First-principles data

a-Si3N4 with an areal density of 4.3 per nm² for NH2 and 4.3 per nm² for NH, tricarbonyl(cycloheptatriene)molybdenum adsorbed on a full inhibitor layer of acetylacetone (enol) (bound by Hacac + NH2* → C5H7O2* + NH3; 3.4 per nm²), less one molecule per cell,, slab cell with a surface area of 1.16 nm² by transition-state theory on HSE06-D3(BJ)//r2SCAN+rVV10 (remark: not checked against measurements; one patch of a glass that a learned potential made; the slab has a lower form; with estimated vibrations) -> Arrhenius desorption activation energy of the intact molecule at 250 °C 0.59 eV, log10 of the molecular desorption rate constant in s⁻¹ at 150 °C 10.8, log10 of the molecular desorption rate constant in s⁻¹ at 250 °C 12.2, log10 of the molecular desorption rate constant in s⁻¹ at 350 °C 13.1
amorphous SiO2 with 4.1 OH groups/nm², F atom (in FXe; bonded to Xe) of reacted XeF2 (split into FXe (on O) and F (on Si)), coverage 0.69 × 10¹⁴ cm⁻² by r2SCAN ΔSCF on r2SCAN+rVV10 geometries (remark: not checked against measurements; one small patch, and a learned potential made the glass; the surface is metastable, as it has a lower form; other products may be lower; less sure, as electrons probably drifted into a level that the hole pulls down) -> F 1s XPS chemical shift referenced to the F atom bonded to Xe in the free XeF2 molecule -1.33 eV, F 1s BE shift due to final-state effects, referenced to F bound to Xe in XeF2 vapor -1.18 eV
pristine Ru(0001), tricarbonyl(trimethylenemethane)ruthenium adsorbed on a full inhibitor layer of iodoethane (bound by EtI → C2H4* + I* + ½ H2; 2.5 per nm²), slab cell with a surface area of 1.57 nm² by r2SCAN+rVV10 -> min. d(H···H) between adsorbate and inhibitor 2.26 Å, Ru height of the precursor above the pristine layer's top heavy atom 3.4 Å, net QTAIM (Bader) charge of the adsorbed species -0.05 e
CFO adsorbed on the Mo (110) facet by r2SCAN+rVV10//rev-vdW-DF2 (remark: the same calculation in rev-vdW-DF2 missed its lab check) -> ΔE_form (ref. H2O(g), CH4(g), HF(g), H2(g)) 0.83 eV
O(ads) on CoAl(110), Al/Co-terminated by r2SCAN+rVV10//rev-vdW-DF2 (remark: the same calculation in rev-vdW-DF2 missed its lab check; the slab's lower magnetic state isn't used) -> formation energy referenced to gas-phase H2O and H2 -0.83 eV
gas-phase reaction Zr(tBu)(OMe)3 → ZrH(OMe)3 + Me2C=CH2 by ωB97M-V//PBE0-D3(BJ) (remark: not checked against measurements) -> ΔH_rxn at 298 K 89.3 kJ mol⁻¹, G(products) − G(reactants) at 298 K and 1 bar 39 kJ mol⁻¹, G(products) − G(reactants) at 500 K and 1 bar 3 kJ mol⁻¹, G(products) − G(reactants) at 700 K and 1 bar -34 kJ mol⁻¹
gaseous PH2F, name: fluorophosphine by ωB97M-V//ωB97X-D3(BJ) -> P(3p) character of the hole left by vertical ionisation 59 %, P(3s) character of the hole left by vertical ionisation 16 %, F(2p) character of the hole left by vertical ionisation 13 %, H(1s) character of the hole left by vertical ionisation 10 %, hole-orbital RMS radius (vertical ionisation) 1.4 Å
a-In–Ga–Zn–O with cation ratio In:Ga:Zn = 5:1:6, O atom (bonded to 1 Ga and 3 Zn; 3.00 Å from the defect) at interstitial H (charge -1; as H on metal; nearest metals Zn at 1.7 Å, In at 2.0 Å, In at 2.6 Å, Zn at 3.0 Å and Ga at 3.1 Å) by HSE06 on r2SCAN geometries (remark: such values missed their lab check; a learned potential made the glass; usually not the lowest form at this charge) -> ¹⁷O NMR quadrupolar coupling parameter C_Q -3.10 MHz
cobalt replacing ruthenium at a Σ5 (310)[001] symmetrical tilt boundary in CsCl-structured RuAl, 3.55 solute atoms/nm² by r2SCAN + Landauer transport (remark: this method missed its lab check on pure metals' clean boundaries; what a magnetic solute adds depends strongly on the functional; may not be converged) -> spin-up specific resistance 4.62 fΩ m², spin-down channel area-specific resistance 3.83 fΩ m²
CHF3 adsorbed on hydroxylated wurtzite ZnO(10-10), with 3.0 terminal OH, 3.0 bridging OH and 3.0 H2O per nm², molecularly adsorbed at 0.75 per nm² by HSE06-D3//r2SCAN+rVV10 (remark: not checked against measurements) -> adsorbate binding energy E_b (more negative = stronger binding) -0.25 eV
gas-phase dissociation BCl2(NMe2)⁻ → BCl2 + NMe2⁻ by ωB97M-V//ωB97X-D3(BJ) (remark: not checked against measurements; the ion is at best metastable; a dipole-bound anion wouldn't show in this basis) -> dissociation energy D_0 4.27 eV
gaseous Zr(MeCp), name: (methylcyclopentadienyl)zirconium by binary-encounter-Bethe (BEB) theory on Hartree-Fock orbitals with an ωB97M-V threshold (remark: not checked against measurements; Hartree-Fock's electronic state may differ from DFT's; a ground state's spin is unsure) -> total electron-impact ionization cross section at the peak 19.4 Å², electron energy at which the ionization cross section peaks 64 eV
bare Cu(111) surface, surface Cu atom (bonded to H and 9 Cu; 0.1 Å above the adsorbate-free surface's top heavy atom) beside intact adsorbed SiHMe3, coverage 1.14 × 10¹⁴ cm⁻² by r2SCAN on r2SCAN+rVV10 geometries -> ground-state Bader charge of Cu 0.05 e, final-state Bader charge of Cu, including the core-hole charge 0.55 e
gas-phase silylation Ni(CH2CHCH2)Cp + SiH4 → Ni(SiH3)Cp + CH3CHCH2 by CCSD(T)//ωB97X-D3(BJ) (remark: not checked against measurements; a large T1 diagnostic) -> Δ_rH(298 K) 134.2 kJ mol⁻¹
aqueous equilibrium [AsO3(OH)]²⁻ ⇌ [AsO4]³⁻ + H⁺ by PBE0-D3(BJ)/SMD//B3LYP-D4 with 12 explicit outer waters (remark: the same calculation in ωB97M-V/SMD missed its lab check; the method's mean absolute error on like measurements is 2.2 log units) -> pK_a at 25 °C 12.0
a-In–Ga–Zn–O with cation ratio In:Ga:Zn = 2:1:2, O atom (bonded to 2 In and 1 Zn; 1.61 Å from the defect) at an O vacancy holding two H (charge +2; as one H on metal and a hydroxyl; the missing O was bonded to 2 In and 2 Zn; nearest metals In at 2.2 Å, In at 2.6 Å, Zn at 2.7 Å, Zn at 3.0 Å and In at 3.8 Å) by r²SCAN (remark: such values missed their lab check; a learned potential made the glass; the structure isn't a minimum in HSE06) -> ¹⁷O NMR quadrupolar coupling parameter C_Q 4.13 MHz, η_Q 0.86
bare TiN(100), reaction Ru(chd)(CO)3 → C9H7O3Ru* + H* (by C-H scission, on the surface's metal atoms; Ru(chd)(CO)3 = tricarbonyl(1,3-cyclohexadiene)ruthenium) at a full inhibitor layer of butylphosphonic acid (bound by BuPO3H2 → PC4H10O3* + ½ H2; 5.6 per nm²), 1.78 nm² cell by r2SCAN+rVV10 (remark: not checked against measurements; a surface atom is drawn up, over an unknown barrier; from a constrained structure, not a true saddle; its electronic state is in doubt) -> TS energy relative to separated reactants 9.36 eV, barrier height measured from the adsorbed state 9.73 eV, ΔE‡ shift of the TS level by the inhibitor (inhibited − uninhibited, best site on each) 9.71 eV
Al(MeCp) adsorbed on Al/Sc-terminated Al3Sc(111) by rev-vdW-DF2 -> ΔZPE of adsorption 0.02 eV, q_ads (Bader) 0.02 e, ΔΦ_ads at an area of 1.16 nm² per adsorbate -0.52 eV, largest harmonic frequency of the adsorbed species 3150 1/cm
hydroxylated (111) surface of MgO with a bridging OH coverage of 13.1 nm⁻², O atom (in C2F3O2; bonded to C; accepting 2 H bonds from O) of the adsorbed product of the step OH* + CF3COOH → O2CCF3* + H2O, coverage 1.09 × 10¹⁴ cm⁻² by PBEsol ΔSCF on r2SCAN+rVV10 geometries (remark: not checked against measurements; the product may have lower forms; less sure, as electrons probably drifted into a level that the hole pulls down) -> O 1s XPS chemical shift referenced to the O atom bonded to C in the free CF3COOH molecule -4.07 eV
amorphous oxide of Ga and Zn in the atomic ratio 2:1, Ga atom (bonded to 4 O at 1.82 to 1.85 Å), quenched, defect-free, sample ID 2 by r2SCAN with semicore states (remark: such values missed their lab check; a learned potential made the glass) -> ⁷¹Ga quadrupole coupling C_Q (eQV_zz/h) 19.1 MHz
amorphous InGaZnO4, Zn atom (bonded to 4 O; 3.59 Å from the defect) at interstitial H (charge -1; as H on metal; nearest metals Ga at 1.6 Å, Zn at 1.7 Å, In at 2.9 Å, Zn at 3.0 Å and Zn at 3.5 Å) by HSE06 on r2SCAN geometries (remark: such values missed their lab check; a learned potential made the glass; usually not the lowest form at this charge; includes a lasting rearrangement of the glass) -> C_Q (e²qQ/h) of ⁶⁷Zn 28.0 MHz
a-In–Ga–Zn–O with cation ratio In:Ga:Zn = 10:1:1, random atom, defectless by HSE06 ΔSCF on r2SCAN geometries (remark: not checked against measurements; a learned potential made the glass) -> site-averaged In 3d CLS (8 sites, site BE minus mean In BE in the defect-free film) 0.05 eV, In 3d core-level binding energy shift relative to the In average in the defect-free film (minimum over 8 sites) -0.15 eV, In 3d binding energy minus its mean over In atoms in the defect-free film, highest of 8 sites 0.32 eV, site-to-site variation (1σ) in the In 3d core-level shift across 8 sites 0.18 eV, site-averaged In 3d CLS in 5-fold oxygen coordination (4 sites, site BE minus mean In BE in the defect-free film) 0.14 eV, site-averaged In 3d CLS in 6-fold oxygen coordination (4 sites, site BE minus mean In BE in the defect-free film) -0.03 eV
amorphous oxide of In and Zn in the atomic ratio 1:3, Zn atom (bonded to 4 O; 3.04 Å from the defect) at an O vacancy (charge 0; the missing O was bonded to 1 In and 3 Zn; nearest metals Zn at 1.7 Å, In at 1.9 Å, Zn at 1.9 Å, Zn at 2.2 Å and Zn at 3.0 Å) by r²SCAN (remark: not checked against measurements; a learned potential made the glass; it may ionize in a larger cell; with the core hole its sign may differ) -> initial-state Zn 1s core-level binding energy shift relative to the Zn average in the defect-free film -0.22 eV, change in the atom's initial-state Zn 1s binding energy on introducing the defect -0.12 eV
the reaction CH3CH2CH* → CH3CH2C* + H* on Ir(111) by harmonic transition-state theory on rev-vdW-DF2 (remark: this method missed its lab check on barriers; the saddle is mainly another motion than the bond's breaking) -> log10 k_fwd (s⁻¹) at 200 °C 11.9, log10 k_fwd (s⁻¹) at 300 °C 12.0, log10 k_fwd (s⁻¹) at 400 °C 12.1, log10 of the backward rate constant in site⁻¹ s⁻¹ at 300 °C and unit coverages 2.9
a-In–Ga–Zn–O with cation ratio In:Ga:Zn = 1:3:2, O atom (of those within 4 Å) whose 1s level changes most at an O vacancy holding two H (charge 0) by LAK on r2SCAN geometries (remark: such values missed their lab check; a learned potential made the glass; some sites aren't minima in HSE06; some sites include a lasting rearrangement of the glass) -> ¹⁷O C_Q magnitude (mean of 6 sites) 3.94 MHz, minimum absolute nuclear quadrupole coupling constant C_Q of oxygen-17 among 6 sites 2.56 MHz, upper end of the range of ¹⁷O C_Q magnitudes across 6 sites 5.15 MHz, site-to-site variation in the absolute ¹⁷O quadrupole coupling constant C_Q (1σ, 6 sites) 0.95 MHz
MoO2Br adsorbed on Si-terminated hexagonal MoSi2(10-11) by detailed balance with unit sticking on rev-vdW-DF2 (remark: this method missed its lab check on binding energies) -> common logarithm of the desorption rate coefficient k_des in s⁻¹ at 200 °C -31.4, common logarithm of the desorption rate coefficient k_des in s⁻¹ at 300 °C -22.6, common logarithm of the desorption rate coefficient k_des in s⁻¹ at 400 °C -16.5
gas-phase dissociative ionization e⁻ + Ir(C5Me5)(cod) → Ir(C5Me5) + cod⁺ + 2 e⁻, cod: 1,5-cyclooctadiene by ωB97M-V//ωB97X-D3(BJ) (remark: not checked against measurements; a ground state's spin is unsure) -> thermochemical onset at 0 K 13.74 eV
Hf_Rh in Rh(111) (site depth 4.3 Å) by r2SCAN+rVV10 on rescaled rev-vdW-DF2 geometries (remark: the same calculation in rev-vdW-DF2 missed its lab check on pure metals; the slab may have a lower magnetic state) -> Hf_Rh defect formation energy with chemical potentials from solid Hf and solid Rh -2.57 eV
Ge (Fd-3m), germanium recoil atom, E_PKA = 17.2 eV, single run, coordination 4 Ge, 144-atom box, 0 K, recoil angle ≈3° to [100] and 52° to a PKA-to-neighbor bond vector, impact parameter b = 1.9 Å for Ge 1.5 Å ahead by PBEsol on r2SCAN geometries (remark: not checked against measurements) -> stored defect energy after relaxation 4.66 eV
N_O in amorphous In-Ga-Zn-O (In:Ga:Zn = 2:1:3), O site originally coordinated by two Zn (1.88, 1.92 Å) and one In (2.04 Å), Fermi level at the CBM, referenced to ½N2 and ½O2 by DD-PBE0 (remark: a learned potential made the glass; not checked against measurements, and a related check on crystals missed; a single hole may be bound too weakly; one site in one model) -> energy of formation for charge state 0 4.49 eV
MoP (P-6m2), Co dissolved, chemical-potential range limited by precipitation of the pure elements or by vacancies forming spontaneously, without other compounds as competing phases by optB86b-vdW on r2SCAN geometries (remark: not checked against measurements) -> Q_int (equilibrium, Mo-rich, from the most stable site) 2.64 eV, Q_int (equilibrium, P-rich, from the most stable site) 4.01 eV
Gd-substituted wurtzite GaN (16.7% cation-site substitution), +1% biaxially strained (0001) film, disorder represented by a single Ga40Gd8N48 SQS, concerted polarization flip through the flat-layered hexagonal structure by r2SCAN+rVV10 (remark: this method missed its lab check; real films switch at far lower fields) -> intrinsic switching field from the maximum slope of the energy path, forward 34.9 MV/cm, intrinsic coercive field from the maximum slope of the switching path, backward 35.0 MV/cm